DFT results

## decomposition of surface-bound CH$_3$OH to surface-bound CH$_3$O and H on Mo(321) with 1.2 coadsorbed C$_6$H$_6$ per nm², supercell area of 1.67 nm²
harmonic transition-state theory on RPBE//rev-vdW-DF2 results
remark: any barrier to entering the layer is left out
log10 of the reactive sticking coefficient at 300 °C, neglecting site blocking by the layer: -3.1

## reaction Ni(Me-amd)2* → Ni(CH3NC(CH3)NCH2)(Me-amd)* + H* on Ni/Si-terminated NiSi(111) precovered with 3.9 I per nm², 1.54 nm² cell, Me-amd: N,N'-dimethylacetamidinate
harmonic transition-state theory on RPBE//rev-vdW-DF2 results
remark: the barrier may be far too high, as the path may not begin at the reactant's lowest pose; the layer rearranges into a higher form than its reference, and a lower one may exist; may be too fast, as any rise to the separated fragments isn't counted
log10 of the reactive sticking coefficient at 300 °C, neglecting site blocking by the layer: -19.5

## reaction Rh(hfac)(CO)$_2$* → Rh(CF$_3$C(O)CC(CF$_3$)O)(CO)$_2$* + H* on Rh(111) precovered with 10.2 Si per nm², 1.57 nm² cell, hfac: hexafluoroacetylacetonate
harmonic transition-state theory on RPBE//rev-vdW-DF2 results
remark: the barrier may be too high, as the path starts above the reactants' lowest state; the surface itself rearranges; may be too fast, as any rise to the separated fragments isn't counted
reactive sticking coefficient at 300 °C (log10): -2.1

## reaction Ru(C6H6)(chd)* → Ru(C6H6)* + chd* on Ru(0001) precovered with 3.8 NH per nm², 1.59 nm² cell, chd: 1,3-cyclohexadiene
harmonic transition-state theory on RPBE//rev-vdW-DF2 results
remark: only an estimate, as no saddle converged; may be too fast, as any rise to the separated fragments isn't counted
log10 of the reactive sticking coefficient at 300 °C, neglecting site blocking by the layer: -56.2

## reaction Pt(CH3)3(Cp)* → Pt(CH2)(CH3)2(Cp)* + H* on Si-terminated PtSi(011) (axes b < a < c) precovered with 5.7 I per nm², supercell area of 1.58 nm²
harmonic transition-state theory on optB88-vdW//rev-vdW-DF2 results
remark: the same calculation in rev-vdW-DF2 missed its lab check on clean surfaces' barriers; may be too fast, as any rise to the separated fragments isn't counted
log10 of the reactive sticking coefficient at 300 °C, neglecting site blocking by the layer: -22.1

## the reaction Ir(MeCp)(cod)* → Ir(cyclo[C(CH2)CHCHCHCH])(cod)* + H* on Ir(211) precovered with 5.5 H per nm², 1.82 nm² cell, cod: 1,5-cyclooctadiene
harmonic transition-state theory on optB88-vdW//rev-vdW-DF2 results
remark: the same calculation in rev-vdW-DF2 missed its lab check on clean surfaces' barriers; the barrier may be far too high, as the path may not begin at the reactant's lowest pose; any barrier to entering the layer is left out; may be too fast, as any rise to the separated fragments isn't counted
log10 of the reactive sticking coefficient at 300 °C, neglecting site blocking by the layer: 0.0

## reaction Co(iPr-dad)2* → Co(iPr-dad)* + iPr-dad* on Co/Si-terminated CoSi(100) precovered with 5.1 Cl per nm², 1.56 nm² cell, iPr-dad: 1,4-diisopropyl-1,4-diazabutadiene
harmonic transition-state theory on RPBE//rev-vdW-DF2 results
remark: the barrier may be far too high, as the path may not begin at the reactant's lowest pose; the surface itself rearranges; the layer rearranges into a higher form than its reference, and a lower one may exist; a lower path may have been missed; DFT didn't follow the whole path; may be too fast, as any rise to the separated fragments isn't counted
log10 of the reactive sticking coefficient at 300 °C, neglecting site blocking by the layer: -45.5

## splitting of Al(CH$_3$)$_3$* into Al(CH$_3$)$_2$* and CH$_3$* on the aluminum-terminated (110) face of Al$_3$Ti already carrying 15.0 adsorbed fluorine atoms per square nanometer, supercell area of 1.4 nm²
harmonic transition-state theory on RPBE//rev-vdW-DF2 results
remark: the layer has a lower arrangement that the search missed; the saddle has no imaginary mode on a rigid slab; the surface itself rearranges; may include a further rebuilding of the surface; any barrier to entering the layer is left out; the saddle is mainly another motion than the bond's breaking
log10 of the reactive sticking coefficient at 300 °C, neglecting site blocking by the layer: -12.2